First-principles data

the SrPtAs(100) surface (space group I4_1md) (12.8 Å film) was studied in DFT-PBEsol (remark: doubtful), where its density of states within about 0.2 eV of the Fermi level equals 0.423 states/eV per atom.
Within DFT (r2SCAN), a neutral vacant cadmium site (VCd) (site 5 of 6) in MgCd6Se6Te (space group R3m) (42-atom cell) is found to have a mean outward shift of the defect site's first shell of neighbours of -0.154 Å and a largest shift of a host atom of 0.212 Å.
Within DFT-PBEsol, the BaCd(110) surface (space group Pm-3m) (8.8 Å film) is found to have a work function of 2.60 eV.
The (100) surface of CsRbOsO4 (space group I-4) (13.2 Å film) was studied in DFT (r2SCAN), where its electron affinity equals 3.32 eV.
TiAu2 (space group I4/mmm) was studied in DFT (r2SCAN), where its lattice constant a equals 3.433 Å, its lattice constant c equals 8.586 Å, its density equals 14.50 g/cm³, its mean distance to the nearest neighbour equals 2.808 Å and its shortest distance between two atoms equals 2.808 Å. When it is measured, a = 3.43 Å.
Within Stillinger-Weber (force field), Cd2SeTe (space group I-42d) is found to have a volume of 30.7 Å³/atom.
AlB2-type NbB2 (space group P6/mmm) was studied in DFT-PBEsol, where its density of states within about 0.4 eV of the Fermi level equals 0.321 states/eV per atom.
A two-dimensional (2D) nanosheet of GeAsSe (space group C2/m) (1 layer) was studied in HSE06+D3, where its calculated smallest direct gap equals 1.600 eV.
Within hybrid DFT (HSE06), antimony substituting for germanium (SbGe) (site 8 of 8) in SnSiGe2 (space group P1) (1 in 16) is found to have a calculated widest gap near the Fermi level of 0.503 eV and a calculated gap between filled and empty levels of 0.000 eV.
Zinc substituting for gold (ZnAu) in Ti6PtAu (space group Pm-3) (1 in 4) was studied in SG4 (remark: doubtful: it includes the strain energy of another functional's geometry), where its substitution energy equals 1.10 eV.
Within hybrid DFT (HSE06), Ca2AgGa6Sn (space group P-4m2) is found to have a density of states within about 0.4 eV of the Fermi level of 0.192 states/eV per atom.
Within DFT (r2SCAN), AgSbTe2 (space group P-3m1) is found to have a lattice constant a of 4.296 Å and a lattice constant c of 21.23 Å.
The (10-10) surface of Rb2NaRhCl6 (space group P-3m1) (18.0 Å film) was studied in hybrid DFT (HSE06), where its electron affinity equals 2.90 eV.
Br substituting for Cl (site 1 of 2) in Na2PbMnCl6 (space group R3) (1 in 24) was studied in TM, where its calculated widest gap near the Fermi level equals 2.501 eV and its calculated gap between filled and empty levels equals 2.501 eV.
GdPd2In (space group Fm-3m) was studied in DFT (r2SCAN), where its density of states within about 0.4 eV of the Fermi level equals 0.537 states/eV per atom, its spin polarisation near the Fermi level equals 2.29 % and its largest spin moment on one atom equals 7.113 μB.
Within DFT (LDA), the W3CrB4(100) surface (space group Imm2) (7.7 Å film) is found to have a density of states within about 0.2 eV of the Fermi level of 0.676 states/eV per atom.
Within hybrid DFT (HSE06), a neutral vacant tantalum site (VTa) (next to 8 Mo) in Ta4Mo3Ir (space group Pmmm) (32-atom cell) is found to have a density of states within about 0.4 eV of the Fermi level of 0.499 states/eV per atom.
Within hybrid DFT (HSE06), AgAsO3 (space group C2/m) (remark: doubtful) is found to have a hole mass (harmonic mean over directions) of 1.012 m_e.
Pb8SeS5Te2 (space group Fmm2) was studied in DFT (r2SCAN) (remark: doubtful), where its hole mass (harmonic mean over directions) equals 0.184 m_e.
Within DFT (LDA), the Mg2TaN3(010) surface (space group C2/m) (9.2 Å film) is found to have an ionization energy of 4.65 eV.
Within SOGGA, the Sr2In3(100) surface (space group Fdd2) (11.3 Å film) is found to have a density of states within about 0.2 eV of the Fermi level of 0.707 states/eV per atom.
Within hybrid DFT (HSE06), HfTiNbSn (space group P4mm) is found to have a calculated band gap of 0.00 eV.
Within DFT (r2SCAN), CuSbAs2 (space group I-42d) is found to have a density of states within about 0.4 eV of the Fermi level of 0.184 states/eV per atom.
Ti2Rh2AsP (space group P-4m2) was studied in DFT (r2SCAN), where its volume equals 16.2 Å³/atom.